Crystal, Symmetry, System, Functional, Remark, Result
Al₃TaTi₂(010) surface, Cmmm, film thickness 11.9 Å, optB88-vdW, -, work function 4.16 eV
Co3Si, P63/mmc, "Re substituting for Co, 1 in 18", HSEsol, -, density of states within about 0.4 eV of the Fermi level 0.489 states/eV per atom
Sn₄AgAuNi₂(010) surface, C2/m, film thickness 6.1 Å, BEEF-vdW, -, work function 4.40 eV
Pd₂BaPAs, I4/mmm, "neutral Vac_As center, 30 atoms/cell", DFT-PBEsol, -, density of states within about 0.4 eV of the Fermi level 0.407 states/eV per atom
PbY₆GeC₂, Fm-3m, -, PET-MAD-S 1.6 (machine-learned potential), -, formation energy -0.73 eV per atom
Ga₂Nb₂Hf, P4/mbm, -, HISS, -, density of states within about 0.2 eV of the Fermi level 0.457 states/eV per atom
InNi₅(100) surface, Cmmm, film thickness 7.3 Å, DFT-HSE06, doubtful: it includes the strain energy of another functional's geometry, surface energy 1.32 J/m²
TiNiZnIn, F-43m, -, DFT-r2SCAN, -, lattice constant a 6.222 Å; density 7.907 g/cm³; mean distance to the nearest neighbour 2.694 Å; shortest distance between two atoms 2.694 Å
SrLi₂Se₂(11-20) surface, P-3m1, film thickness 10.7 Å, DFT (LDA), doubtful: it includes the strain energy of another functional's geometry, surface energy 0.66 J/m²
4H-SnS2, P63mc, "Li substituting for Sn, 1 in 8", DFT-r2SCAN, doubtful: it includes the strain energy of another functional's geometry, substitution energy 2.84 eV
BiSn₂Cd₂Sb₃, C2, -, DFT-r2SCAN, -, formation energy -0.05 eV per atom
CaGe₂, P-3m1, "Y_Ca center (7-fold site), site fraction 1/12", PET-OMat-S (machine-learned potential), -, substitution energy 0.00 eV
RhNaRb₂F₆(110) surface, Fm-3m, film thickness 12.0 Å, DFT-r2SCAN, -, surface energy 0.52 J/m²
cubic double perovskite TaAlSr₂O₆, -, "In_Sr center, site fraction 1/8", mTASK, -, net spin moment of the cell 1 μB; largest spin moment on one atom 0.518 μB
Be₂GeSiP₄, I-4, -, DFT-r2SCAN, -, elastic constant C33 172.6 GPa; elastic constant C44 88.90 GPa; Poisson's ratio (Hill average) 0.193; longitudinal speed of sound in a polycrystal 8.103 km/s; transverse speed of sound in a polycrystal 4.997 km/s; elastic Debye temperature 637.5 K
CuGeAsS, R3m, -, r²SCAN-L, -, density of states within about 0.2 eV of the Fermi level 0.061 states/eV per atom
Ni₂CaO₅(100) surface, Pmmn, film thickness 7.2 Å, vdW-DF2, doubtful: it includes the strain energy of another functional's geometry, surface energy 0.56 J/m²
Ni₂Co₅Ir₃, P3m1, -, DFT-r2SCAN, -, density of states within about 0.4 eV of the Fermi level 0.995 states/eV per atom; spin polarisation near the Fermi level -39.40 %; largest spin moment on one atom 2.000 μB
NiTi₂, Fd-3m, "In_Ti center (6-fold site), site fraction 1/16", DFT-HSE06, -, substitution energy 0.74 eV
ThPt2, I4/mmm, -, PET-OMat-S (machine-learned potential), -, formation energy -1.24 eV per atom
RuTaP, Pnma, "neutral Ru_Ta center, 24 atoms/cell", TM, -, density of states within about 0.4 eV of the Fermi level 0.392 states/eV per atom
MnNaRb₂O₄(010) surface, P2₁/m, film thickness 5.9 Å, CHGNet 0.3.0 (machine-learned potential), -, surface energy 0.20 J/m²
ordered Ta₀.₈Nb₀.₂Mo(110) surface, P4/mmm, film thickness 9.0 Å, TASK, doubtful, density of states within about 0.2 eV of the Fermi level 0.669 states/eV per atom
Al₃Pt₂Ru₂Ti, P4mm, -, DFT-PBEsol, -, density of states within about 0.4 eV of the Fermi level 0.349 states/eV per atom
WTa₂ZrC₄(11-20) surface, R3m, film thickness 4.7 Å, DFT-r2SCAN, -, surface energy 3.31 J/m²
CoCeC₂(010) surface, Cc, film thickness 10.4 Å, r²SCAN+rVV10, -, density of states within about 0.2 eV of the Fermi level 1.291 states/eV per atom
ZrSnS2Te2, P3m1, "Sb substituting for Sn (next to 6 Te), 1 in 8", DFT (LDA), doubtful: it includes the strain energy of another functional's geometry, substitution energy 0.29 eV
In₃CoY₈, P6₃mc, "neutral Y_In center, 24 atoms/cell", r²SCAN+rVV10, -, theoretical gap between filled and empty levels 0.000 eV
BiMgS₂Br, C2/m, -, vdW-DF-C09, -, hole mass (harmonic mean over directions) 1.466 m_e
AsSeCl, C2/m, "sheet, 2 layers", rVV10, -, ionization potential 6.11 eV
AlPd₂Sr(100) surface, Pmmn, film thickness 8.6 Å, DFT (LDA), -, work function 3.76 eV
ordered CdS₀.₅Se₀.₅, P-1, "Br_S center (site 1 of 2), site fraction 1/9", PBEsol+D3, doubtful: it includes the strain energy of another functional's geometry, substitution energy -0.60 eV